First-principles data

| compound | symmetry | theory | result |
|---|---|---|---|
| Mo$_2$ScO$_7$F | P2/c | r2SCAN meta-GGA | cell volume per atom 13.1 A^3/atom |
| CoSbS | Pbca | r2SCAN meta-GGA | density of states effective mass for electrons 1.2 m_0; electron effective density of states (Nc) at 300 K 3.3e+19 cm⁻³; energy separation between the two lowest conduction bands 0.04 eV; effective hole mass 0.61 m_0; DOS effective mass m*$_{DOS}$ (holes) 1.7 m_0; effective density of states for holes at T = 300 K 5.7e+19 cm⁻³ |
| MnCrY$_2$Si$_2$C | Cm | r2SCAN meta-GGA | Y 4d partial density of states at the Fermi level per eV per Y atom 0.19; Cr 3d partial density of states at the Fermi level per eV per Cr atom 0.46; Mn 3d partial density of states at the Fermi level per eV per Mn atom 0.37; Si 3p partial density of states at the Fermi level per eV per Si atom 0.12; C 2p partial density of states at the Fermi level per eV per C atom 0.075 |
| FeCu$_5$Cl$_{12}$ | P-1 | r2SCAN+U+rVV10 | V$_{zz}$(Fe) 16.6 ×10²¹ V/m²; (V$_{xx}$ − V$_{yy}$)/V$_{zz}$ at the Fe site 0.55 |